First-principles data

W5Al2C3 (R-3m)
functional: SG4
density of states N(E) averaged over approximately EF ± 0.2 eV: 0.627 states/eV per atom

trigonal Ni3In2 (P-3m1)
functional: PET-OMat-S (machine-learned potential)
isotropic shear modulus μ (Hill approximation): 22.08 GPa
aggregate Young's modulus Y (VRH): 62.08 GPa
elastic stiffness coefficient c11: 150.5 GPa
elastic stiffness coefficient c12: 109.8 GPa
elastic stiffness coefficient c13: 77.58 GPa
elastic stiffness coefficient c33: 159.5 GPa

orthorhombic CsRbAgBi (Ama2)
functional: optB88-vdW
volume per atom: 41.1 Å^3/atom

monoclinic RhCuO3 (C2/m), in the CoCuO3 lattice
functional: r²SCAN
mean NN distance: 1.858 Å
average distance from the Rh site to its 6 nearest neighbors: 1.929 Å